Relaxed structures from a DFT study of interstitial Na at the threading screw (c-type) dislocation in GaN (P63mc)

They can include metastable forms and reference structures, such as a clean host or a free molecule. Learned potentials proposed many of the starting structures, and made any amorphous part.

The defect in the dipole's cell (Ga336N336Na, charge -1), relaxed in r2SCAN:
673
Lattice="17.5781 -19.2567 2.5678 20.6375 19.2567 -2.5087 0 0 10.3674" pbc="T T T"
N 15.38 13.279 -1.424
N 16.959 10.525 -1.346
N 23.304 10.569 -1.283
N 24.892 13.341 -1.283
N 20.139 10.539 -1.239
N 18.57 13.274 -1.217
N 21.728 13.319 -1.168
N 20.144 16.065 -0.986
N 23.304 16.094 -1.006
Ga 13.737 8.698 -0.92
Ga 26.489 8.765 -0.831
Ga 15.337 11.442 -0.816
Ga 16.927 8.699 -0.679
Ga 24.909 11.494 -0.709
Ga 15.328 5.951 -0.649
Ga 24.891 6.004 -0.606
Ga 20.122 8.713 -0.58
Ga 23.308 8.737 -0.631
Ga 18.536 11.438 -0.625
Ga 21.722 11.471 -0.59
Ga 16.957 14.151 -0.609
Ga 18.521 5.965 -0.487
Ga 21.709 5.982 -0.47
Ga 20.132 14.203 -0.482
Ga 23.318 14.228 -0.513
Ga 16.932 3.215 -0.306
N 4.273 3.25 -0.271
Ga 23.282 3.252 -0.275
Ga 18.539 16.935 -0.304
Ga 21.714 16.963 -0.253
Ga 20.114 3.228 -0.24
Ga 12.192 0.463 0.027
Ga 15.373 0.468 0.006
Ga 18.552 0.472 0.029
Ga 24.865 0.517 0.045
N 33.03 3.329 -0.003
Ga 21.721 0.485 0.051
N 7.504 3.237 0.051
N 9.264 0.394 0.235
Ga 2.66 2.293 0.205
Ga 16.998 -2.282 0.338
Ga 31.407 2.243 0.338
Ga 5.84 2.29 0.342
Ga 34.581 2.266 0.305
Ga 23.369 -2.259 0.406
Ga 13.818 -2.282 0.492
N 9.05 5.955 0.498
N 31.222 5.975 0.533
Ga 26.548 -2.227 0.624
N 10.611 8.706 0.691
Ga 24.969 -5.012 0.787
N 8.946 -3.141 0.783
N 10.737 3.219 0.809
N 29.648 3.19 0.835
Ga 32.906 5.089 0.821
N 29.648 8.738 0.785
N 7.426 -5.915 0.935
Ga 12.239 -5.02 0.92
Ga 10.631 -2.241 0.946
Ga 9.051 2.388 0.871
Ga 7.393 5.036 0.866
N 12.212 5.948 0.974
N 28.051 5.978 1.047
N 13.78 8.696 1.036
Ga 26.555 -7.787 1.075
N 31.383 -3.2 1.084
Ga 8.979 7.783 1.146
N 26.466 8.746 1.121
N 15.381 11.432 1.137
Ga 10.644 -7.763 1.162
Ga 28.13 -5.021 1.175
N 24.887 11.506 1.244
N 5.818 -3.16 1.315
N 15.356 5.921 1.308
N 24.883 5.962 1.35
N 16.95 8.684 1.274
N 23.296 8.726 1.323
N 18.55 11.448 1.327
N 16.987 14.185 1.344
Ga 29.728 -7.794 1.433
Ga 9.06 -4.979 1.376
N 34.587 -3.265 1.444
N 13.788 3.139 1.447
Ga 10.575 5.028 1.391
N 20.124 8.702 1.373
N 21.716 11.48 1.363
N 23.306 14.257 1.441
Ga 7.469 -7.759 1.526
Ga 29.689 -2.292 1.484
N 26.507 3.179 1.463
Ga 29.697 4.995 1.451
N 18.532 5.934 1.467
N 21.709 5.95 1.484
Ga 12.152 7.79 1.535
N 20.139 14.23 1.471
Ga 31.322 -5.055 1.646
N 16.954 3.168 1.65
Ga 28.098 7.819 1.616
Ga 13.745 10.538 1.635
N 33.116 -0.604 1.654
N 7.168 -0.372 1.659
N 28.23 0.401 1.732
N 20.131 3.183 1.714
N 23.312 3.191 1.676
N 18.56 16.979 1.652
N 21.72 17.002 1.701
Ga 5.873 -5.025 1.793
N 1.057 -0.416 1.817
N 4.18 -0.39 1.79
N 36.133 -0.442 1.845
Ga 15.332 7.784 1.842
Ga 26.51 10.579 1.75
Ga 15.362 13.254 1.809
Ga 7.399 -2.251 1.89
Ga 13.738 5.029 1.875
Ga 26.512 5.061 1.924
Ga 24.913 7.818 1.902
Ga 16.94 10.526 1.885
Ga 23.323 10.565 1.948
Ga 24.923 13.327 1.945
N 29.48 -0.358 2.005
N 12.244 0.291 1.983
N 15.402 0.397 1.962
N 18.574 0.421 1.984
N 21.76 0.43 2.008
N 24.963 0.423 2.006
Ga 28.204 2.341 2.012
Ga 18.529 7.792 2.011
Ga 21.723 7.807 2.033
Ga 20.134 10.542 1.994
Ga 18.548 13.271 2.02
Ga 32.972 -2.427 2.078
Ga 31.459 0.189 2.121
Ga 12.22 2.22 2.06
Ga 16.932 5.044 2.114
Ga 23.318 5.066 2.144
Ga 21.731 13.304 2.063
N 15.491 -16.002 2.22
N 18.66 -16.007 2.21
Ga 4.254 -2.277 2.178
N 31.841 2.038 2.2
N 34.699 2.289 2.234
N 2.664 2.353 2.16
Ga 20.125 5.054 2.195
Ga 20.132 16.04 2.245
Ga 23.323 16.062 2.223
N 17.006 -2.334 2.292
N 20.197 -2.321 2.28
Ga 8.807 0.345 2.306
Ga 15.366 2.289 2.332
N 5.824 2.382 2.291
N 13.83 -2.359 2.444
N 23.399 -2.314 2.364
Ga 18.545 2.302 2.422
Ga 21.733 2.313 2.439
Ga 24.936 2.324 2.355
N 17.022 -13.272 2.474
N 20.225 -13.272 2.491
N 18.607 -5.064 2.494
N 21.803 -5.056 2.543
N 13.826 -13.239 2.611
N 18.613 -10.537 2.595
N 17.01 -7.802 2.631
N 20.209 -7.799 2.617
N 15.412 -5.077 2.593
N 26.634 -2.326 2.603
Ga 34.525 0.401 2.583
Ga 37.687 0.449 2.61
Ga 2.619 0.464 2.564
Ga 5.725 0.477 2.575
Ga 17.07 -16.965 2.746
N 23.43 -13.282 2.681
N 15.412 -10.53 2.674
N 21.816 -10.537 2.676
N 24.999 -5.043 2.743
Ga 16.994 -0.451 2.717
Ga 20.171 -0.441 2.729
N 13.806 -7.811 2.803
N 23.408 -7.794 2.755
Ga 13.837 -0.458 2.763
Ga 23.363 -0.423 2.769
Ga 26.575 -0.407 2.792
N 8.969 2.271 2.827
N 7.423 5.064 2.82
N 32.856 5.105 2.761
N 12.191 -10.53 2.925
N 25.011 -10.547 2.911
N 12.227 -5.088 2.872
N 10.676 -2.42 2.906
Ga 33.159 3.214 2.949
Ga 18.62 -14.212 3.031
N 26.59 -7.802 3.031
Ga 18.607 -3.197 2.992
Ga 21.794 -3.183 3.032
Ga 4.226 3.219 2.959
Ga 15.433 -14.217 3.076
Ga 21.799 -14.214 3.131
N 10.603 -7.766 3.119
N 28.178 -5.079 3.134
Ga 15.436 -3.209 3.078
Ga 10.713 -0.535 3.113
N 9.025 7.772 3.104
Ga 17.019 -11.461 3.22
Ga 20.203 -11.458 3.228
Ga 17.023 -5.955 3.211
Ga 20.202 -5.945 3.189
Ga 24.993 -3.157 3.199
Ga 15.43 -8.708 3.343
Ga 18.611 -8.705 3.254
Ga 21.793 -8.7 3.321
Ga 23.383 -5.935 3.315
N 9.007 -4.988 3.337
Ga 7.384 3.184 3.265
Ga 23.381 -11.463 3.395
Ga 13.836 -11.445 3.376
N 29.774 -7.803 3.389
Ga 13.847 -5.973 3.394
Ga 12.297 -3.24 3.375
N 29.884 -2.541 3.417
N 10.62 4.973 3.353
N 29.533 5.029 3.426
Ga 24.965 -8.709 3.535
N 7.426 -7.748 3.483
N 12.194 7.756 3.493
Ga 12.231 -8.704 3.585
Ga 26.54 -5.955 3.604
N 31.407 -5.103 3.596
N 28.032 7.836 3.567
N 13.78 10.532 3.591
Ga 10.641 -11.471 3.723
Ga 10.65 -5.932 3.742
Ga 28.159 -3.247 3.705
Ga 8.975 5.932 3.723
Ga 31.227 5.901 3.748
N 26.47 10.589 3.703
N 5.842 -4.976 3.751
N 7.43 -2.168 3.849
N 13.782 4.987 3.832
N 15.363 7.766 3.797
N 16.954 10.538 3.838
N 15.369 13.308 3.762
Ga 9.056 -8.691 3.934
Ga 28.14 -8.711 3.862
N 26.412 5.054 3.879
N 24.871 7.818 3.855
Ga 10.565 8.707 3.919
N 20.13 10.554 3.946
N 23.3 10.573 3.901
N 24.889 13.341 3.899
Ga 29.738 -5.967 4.01
Ga 9.077 -3.163 3.989
N 33.012 -2.355 4.028
Ga 29.692 -0.714 3.984
Ga 31.175 1.99 3.989
N 12.232 2.176 4.005
N 27.807 2.242 3.958
Ga 10.559 3.14 4.001
N 18.536 7.783 3.963
N 21.706 7.801 3.985
Ga 29.687 8.721 4.011
N 18.544 13.312 3.972
N 21.717 13.329 4.017
N 4.258 -2.229 4.134
N 31.401 0.103 4.114
N 16.947 5.014 4.067
N 20.113 5.031 4.147
N 23.27 5.047 4.096
Ga 7.473 -5.926 4.163
Ga 12.143 5.937 4.201
N 20.116 16.089 4.201
N 23.293 16.1 4.179
Ga 31.371 -3.303 4.34
N 15.364 2.247 4.284
N 24.784 2.274 4.298
Ga 28.047 6.02 4.262
Ga 13.737 8.706 4.264
Ga 26.49 8.757 4.348
N 18.529 2.265 4.374
N 21.678 2.274 4.389
Ga 29.352 3.3 4.432
Ga 15.334 11.463 4.367
Ga 5.895 -3.173 4.541
N 2.655 0.505 4.517
N 5.854 0.539 4.507
N 34.503 0.454 4.545
Ga 15.327 5.954 4.534
Ga 16.925 8.709 4.503
Ga 24.908 11.493 4.472
N 37.687 0.491 4.566
Ga 24.88 6.004 4.583
Ga 20.117 8.722 4.603
Ga 23.306 8.74 4.553
Ga 18.525 11.462 4.556
Ga 21.717 11.478 4.594
Ga 16.927 14.216 4.571
N 17.107 -16.921 4.701
Ga 34.545 -3.265 4.689
N 13.767 -0.509 4.719
N 16.963 -0.491 4.671
N 20.14 -0.482 4.682
N 23.296 -0.478 4.721
Ga 13.728 3.202 4.67
Ga 26.384 3.26 4.706
Ga 18.517 5.969 4.696
Ga 21.702 5.986 4.714
Ga 20.12 14.22 4.702
Ga 23.313 14.231 4.67
N 26.394 -0.481 4.756
N 18.589 -3.224 4.947
Ga 7.506 -0.403 4.899
N 4.263 3.247 4.916
Ga 16.929 3.216 4.876
Ga 20.106 3.229 4.941
Ga 23.262 3.247 4.904
N 32.881 3.186 4.909
Ga 18.51 16.972 4.886
Ga 21.701 16.972 4.93
N 15.426 -14.172 5.038
N 18.621 -14.165 4.987
N 15.384 -3.232 5.034
N 21.791 -3.22 4.988
Ga 1.062 -0.46 5.046
Ga 32.907 -0.545 4.953
Ga 4.261 -0.447 5.026
Ga 28.021 0.514 4.993
N 21.81 -14.159 5.085
N 20.204 -5.959 5.143
Ga 36.093 -0.48 5.072
N 10.461 -0.405 5.091
N 17.009 -11.428 5.174
N 20.211 -11.428 5.181
N 18.606 -8.695 5.207
N 16.999 -5.962 5.165
N 25.002 -3.214 5.161
Ga 12.19 0.463 5.211
Ga 15.372 0.469 5.19
Ga 18.551 0.472 5.212
Ga 21.72 0.485 5.234
Ga 24.866 0.517 5.228
N 7.499 3.235 5.236
N 13.805 -11.427 5.333
N 23.409 -11.442 5.349
N 15.401 -8.696 5.297
N 21.81 -8.697 5.275
N 23.41 -5.958 5.272
N 12.161 -3.206 5.338
Ga 18.658 -16.043 5.447
N 13.788 -5.963 5.35
N 9.26 0.391 5.419
Ga 2.647 2.291 5.391
Ga 34.448 2.267 5.443
Ga 15.551 -16.056 5.487
N 12.188 -8.706 5.542
N 25.009 -8.712 5.492
Ga 16.997 -2.283 5.521
Ga 20.183 -2.276 5.508
Ga 5.834 2.289 5.526
N 26.609 -5.952 5.562
Ga 23.37 -2.26 5.588
Ga 17.023 -13.291 5.701
Ga 20.203 -13.286 5.721
N 10.587 -11.485 5.683
N 10.585 -5.933 5.701
Ga 18.603 -5.031 5.724
N 28.233 -3.155 5.666
Ga 13.817 -2.283 5.676
N 31.176 5.944 5.715
N 9.047 5.955 5.682
Ga 13.84 -13.291 5.848
Ga 18.607 -10.537 5.826
N 28.189 -8.722 5.819
Ga 20.2 -7.782 5.847
Ga 15.418 -5.039 5.824
Ga 21.79 -5.024 5.772
Ga 26.547 -2.224 5.811
Ga 23.379 -13.295 5.908
Ga 15.422 -10.54 5.906
Ga 21.792 -10.535 5.906
N 9.011 -8.695 5.89
Ga 17.014 -7.787 5.863
Ga 32.873 5.006 5.933
N 10.61 8.706 5.874
Ga 13.823 -7.795 6.033
Ga 23.384 -7.779 5.984
N 29.782 -5.946 5.968
Ga 24.971 -5.01 5.972
N 8.944 -3.143 5.968
N 10.733 3.218 5.992
Ga 7.391 5.035 6.049
N 29.641 8.745 5.968
Ga 12.222 -10.558 6.148
Ga 24.974 -10.547 6.14
N 7.425 -5.919 6.119
Ga 12.237 -5.023 6.104
Ga 10.63 -2.243 6.13
Ga 9.047 2.385 6.054
N 12.21 5.947 6.157
N 27.943 6.094 6.212
N 13.779 8.697 6.219
Ga 10.643 -7.77 6.345
Ga 26.56 -7.776 6.26
N 31.357 -3.14 6.278
N 29.164 3.429 6.29
Ga 8.978 7.783 6.329
N 26.43 8.789 6.301
N 15.379 11.436 6.319
Ga 28.144 -4.988 6.357
Na 31.232 2.811 6.379
N 24.875 11.522 6.426
N 5.813 -3.16 6.499
N 15.353 5.922 6.491
N 24.844 5.983 6.536
N 16.946 8.686 6.457
N 23.282 8.737 6.505
N 18.546 11.451 6.507
N 21.711 11.486 6.546
N 16.985 14.191 6.519
Ga 29.731 -7.779 6.616
Ga 9.059 -4.982 6.56
N 34.521 -3.163 6.641
N 13.784 3.139 6.63
Ga 10.573 5.027 6.574
N 20.117 8.707 6.555
N 23.303 14.263 6.624
Ga 7.469 -7.764 6.709
Ga 29.726 -2.151 6.695
N 26.312 3.197 6.655
Ga 29.553 5.175 6.706
N 18.524 5.937 6.65
N 21.691 5.957 6.667
Ga 12.151 7.79 6.718
N 20.138 14.235 6.654
Ga 31.317 -5.013 6.83
N 7.161 -0.372 6.842
N 16.944 3.169 6.832
Ga 28.057 7.89 6.806
Ga 13.744 10.538 6.818
N 18.565 16.992 6.838
N 20.106 3.185 6.896
N 23.245 3.196 6.86
Ga 26.496 10.606 6.936
N 21.724 17.006 6.883
Ga 5.871 -5.026 6.977
N 1.026 -0.404 7.001
N 4.167 -0.387 6.975
N 36.06 -0.395 7.031
N 32.799 -0.3 6.957
N 28.197 0.404 6.959
Ga 15.331 7.785 7.025
Ga 15.362 13.255 6.99
Ga 7.396 -2.252 7.074
N 15.399 0.396 7.145
Ga 13.735 5.029 7.058
Ga 26.47 5.078 7.095
Ga 24.898 7.834 7.086
Ga 16.938 10.527 7.067
Ga 23.317 10.573 7.132
Ga 24.919 13.336 7.13
Ga 32.891 -2.257 7.238
N 12.241 0.29 7.167
N 18.568 0.42 7.168
N 21.748 0.428 7.192
N 24.941 0.421 7.194
Ga 12.217 2.22 7.243
Ga 27.958 2.348 7.219
Ga 18.525 7.794 7.194
Ga 21.715 7.812 7.216
Ga 20.13 10.545 7.176
Ga 18.549 13.271 7.199
Ga 21.729 13.307 7.246
N 29.529 -0.207 7.256
N 2.63 2.356 7.345
Ga 16.927 5.044 7.297
Ga 23.295 5.07 7.326
N 15.442 -16.029 7.44
N 18.637 -16.016 7.402
Ga 4.248 -2.275 7.362
N 34.406 2.402 7.431
Ga 20.115 5.056 7.378
Ga 20.138 16.042 7.428
Ga 23.325 16.064 7.407
N 17.004 -2.336 7.476
N 20.193 -2.324 7.464
N 23.394 -2.322 7.547
Ga 8.802 0.343 7.49
Ga 15.36 2.289 7.516
N 5.81 2.382 7.473
N 13.829 -2.36 7.627
Ga 18.531 2.301 7.607
Ga 21.695 2.312 7.626
Ga 24.838 2.322 7.555
N 17.009 -13.28 7.655
N 20.219 -13.276 7.676
N 18.604 -5.068 7.677
N 21.801 -5.06 7.726
Ga 2.602 0.466 7.748
Ga 34.46 0.491 7.75
N 13.795 -13.278 7.803
N 18.607 -10.542 7.78
N 17.005 -7.808 7.816
N 20.207 -7.802 7.801
N 15.41 -5.079 7.777
N 26.625 -2.34 7.792
Ga 5.717 0.477 7.759
Ga 37.652 0.46 7.799
Ga 17.04 -16.978 7.942
N 23.427 -13.283 7.865
N 15.4 -10.546 7.86
N 21.813 -10.54 7.86
N 23.406 -7.797 7.938
N 24.997 -5.049 7.927
Ga 13.835 -0.459 7.947
Ga 16.99 -0.453 7.901
Ga 20.163 -0.445 7.913
Ga 31.294 0.64 7.921
N 32.828 5.131 7.925
N 13.803 -7.816 7.987
Ga 23.349 -0.433 7.951
Ga 26.556 -0.426 7.976
N 8.962 2.269 8.009
N 7.419 5.062 8.002
N 12.183 -10.539 8.105
N 25.01 -10.548 8.095
N 12.227 -5.088 8.055
N 10.676 -2.42 8.089
Ga 4.208 3.217 8.141
Ga 18.611 -14.216 8.214
N 26.591 -7.801 8.214
Ga 18.605 -3.2 8.176
Ga 21.789 -3.188 8.216
Ga 15.422 -14.23 8.263
Ga 21.795 -14.215 8.315
N 10.604 -7.765 8.302
N 28.186 -5.075 8.313
Ga 15.435 -3.211 8.262
Ga 10.71 -0.534 8.296
N 9.023 7.768 8.287
Ga 17.013 -11.468 8.405
Ga 20.199 -11.46 8.412
Ga 18.608 -8.709 8.438
Ga 17.02 -5.959 8.395
Ga 20.2 -5.949 8.373
Ga 24.985 -3.165 8.387
Ga 7.377 3.182 8.447
Ga 15.424 -8.718 8.526
Ga 21.791 -8.702 8.505
Ga 23.381 -5.939 8.499
N 9.008 -4.987 8.52
N 31.164 2.483 8.514
Ga 32.922 3.301 8.465
N 10.619 4.971 8.536
Ga 13.82 -11.464 8.561
Ga 23.379 -11.464 8.579
N 29.775 -7.8 8.572
Ga 13.846 -5.976 8.577
Ga 12.297 -3.24 8.558
N 29.897 -2.488 8.629
N 29.568 5.157 8.644
Ga 24.966 -8.709 8.718
N 7.424 -7.743 8.667
N 12.193 7.751 8.676
Ga 12.229 -8.709 8.766
Ga 26.545 -5.953 8.783
N 31.406 -5.092 8.778
N 28.031 7.857 8.761
N 13.779 10.522 8.774
Ga 10.636 -11.479 8.894
Ga 10.651 -5.931 8.925
N 5.842 -4.973 8.934
Ga 28.168 -3.243 8.868
Ga 8.973 5.928 8.907
Ga 31.268 5.981 8.941
N 26.469 10.596 8.89
Ga 28.14 -8.71 9.045
N 7.432 -2.167 9.033
N 13.783 4.985 9.016
N 15.363 7.761 8.981
N 24.874 7.821 9.04
Ga 9.057 -8.684 9.116
N 27.896 2.293 9.148
N 26.433 5.071 9.056
N 18.539 7.777 9.147
Ga 10.563 8.701 9.102
Ga 29.74 -5.965 9.194
Ga 9.079 -3.163 9.172
N 33.029 -2.336 9.166
N 12.233 2.175 9.188
Ga 10.558 3.139 9.185
Ga 29.525 3.321 9.246
N 21.71 7.796 9.168
Ga 29.689 8.738 9.196
Ga 7.474 -5.921 9.347
N 4.261 -2.228 9.317
Ga 29.702 -0.716 9.319
N 16.949 5.012 9.252
N 20.118 5.029 9.332
N 23.28 5.047 9.279
Ga 12.142 5.934 9.385
Ga 31.393 -3.298 9.517
N 15.367 2.247 9.469
N 24.828 2.291 9.505
Ga 28.052 6.044 9.47
N 18.535 2.265 9.56
N 21.694 2.277 9.579
Ga 5.898 -3.171 9.725
N 2.666 0.507 9.699
N 5.86 0.54 9.69
N 34.558 0.508 9.695
N 37.71 0.499 9.75
N 17.017 -16.91 9.894
Ga 34.557 -3.272 9.86
N 13.769 -0.508 9.902
N 16.964 -0.49 9.855
N 20.142 -0.481 9.866
N 23.297 -0.476 9.903
N 26.388 -0.476 9.932
N 31.357 0.203 9.862
Ga 13.728 3.201 9.854
Ga 26.444 3.28 9.883
N 18.589 -3.224 10.131
Ga 33.029 -0.61 10.103
Ga 7.51 -0.402 10.082
Ga 27.995 0.551 10.148
N 15.406 -14.156 10.217
N 18.607 -14.165 10.168
N 15.385 -3.23 10.218
N 21.792 -3.219 10.172
Ga 1.076 -0.459 10.231
Ga 4.268 -0.446 10.209
N 21.803 -14.161 10.268
N 17 -5.961 10.348
N 20.204 -5.959 10.327
N 25 -3.215 10.347
Ga 36.118 -0.471 10.258
N 10.463 -0.404 10.274
N 17.006 -11.43 10.359
N 20.207 -11.431 10.364
N 18.606 -8.696 10.391
N 13.8 -11.414 10.513
N 23.406 -11.446 10.532
N 15.402 -8.693 10.479
N 21.809 -8.699 10.458
N 13.791 -5.958 10.533
N 23.408 -5.96 10.456
N 12.162 -3.204 10.521
Ga 15.419 -16.044 10.64
Ga 18.611 -16.042 10.626
N 12.192 -8.69 10.723
N 25.004 -8.718 10.674
N 26.599 -5.967 10.742
Ga 20.184 -2.275 10.692
N 28.21 -3.206 10.826
Ga 17.012 -13.295 10.887
Ga 20.194 -13.29 10.904
N 10.594 -11.437 10.854
N 10.586 -5.928 10.884
Ga 18.604 -5.031 10.908
Ga 13.828 -13.279 11.02
Ga 18.605 -10.539 11.01
N 28.186 -8.73 11.002
Ga 17.015 -7.785 11.046
Ga 20.199 -7.782 11.031
Ga 15.42 -5.036 11.007
Ga 21.789 -5.024 10.956
Ga 23.374 -13.298 11.091
Ga 15.423 -10.537 11.089
Ga 21.789 -10.537 11.09
N 9.011 -8.682 11.073
Ga 13.827 -7.787 11.217
Ga 23.383 -7.781 11.168
N 29.778 -5.965 11.152
Ga 24.971 -10.551 11.323
Ga 12.23 -10.534 11.334
